DFT results

At the DFT (r2SCAN) level, Ba3As2P4N8O6 [P-1] (+2.4% uniaxial strain along [001], other dimensions held) shows an energy difference ΔE with respect to the unstrained lattice of 4.900 meV/atom and an applied uniaxial stress (σ > 0 for tension) of 4.641 GPa.
According to SevenNet-0+D3(BJ) (machine-learned potential), In7PAs6 [R3m] (-2% uniaxial strain along [11-20]) has a lowest optical phonon frequency at Γ (imaginary shown as negative) of 19.88 cm⁻¹.
According to DFT (PBEsol), Hg2SnPbAs4 [I-42m] (remark: without LO-TO splitting) has a highest Γ-point phonon frequency of 210 cm⁻¹.
At the DFT (r2SCAN) level, LaOBr [P4/nmm] (at 1 GPa) shows a lowest optical phonon frequency at Γ (imaginary shown as negative) of 94.78 cm⁻¹.
According to DFT (r2SCAN), Ba3Rh6Zn2Cd [C2/m] has a mean nearest-neighbour (NN) distance of zinc for a coordination number of 6 of 2.593 angstrom and a mean nearest-neighbour (NN) distance of cadmium for a coordination number of 6 of 2.660 angstrom.
According to DFT (PBEsol), Zn5In2S8 [I-4m2] (remark: without LO-TO splitting) has a highest Γ-point phonon frequency of 337 cm⁻¹.
At the DD-PBE0 level, Mg2Cd3S5 [R-3m] shows a calculated direct gap Eg,dir of 2.444 eV.
At the HISS level, Sr6SiGeO2 [Imm2] shows a calculated energy band gap of 0.69 eV.
At the PET-OMat-S (machine-learned potential) level, Zn2GeO4 [I-42m] (on the lattice of Zn2SiO4) shows a lowest optical phonon frequency at Γ (imaginary shown as negative) of 131.4 cm⁻¹.
At the DFT (r2SCAN) level, Nb8NiRu3 [C2/m] shows a V/N of 16.4 Å3/atom.
According to DFT (r2SCAN), CsHS [I4/m] has a lowest optical phonon frequency at Γ (imaginary shown as negative) of 35.34 cm⁻¹, a one-third of the trace of the high-frequency dielectric tensor of 3.217, a direction-averaged n(0) of 1.794 and an optical anisotropy Δn (ne − no) of -0.029.
At the PET-OMAD-S (machine-learned potential) level, Ca3STe2 [P-3m1] shows a bulk modulus of 44 GPa.